Simulation summary

[r2SCAN+rVV10] EtCOOH adsorbed on a free monolayer of MoS2, coverage 0.72 per nm², intact: shortest nonbonded distance from H of the adsorbed species to S of the substrate surface = 2.96 Å